First-principles data

Within PBE, Co3Au [Pm-3m] (remark: doubtful: it includes the strain energy of another functional's geometry) is found to have a mixing enthalpy (reference states: Au and Co, both in space group Fm-3m) of 169.1 meV/atom.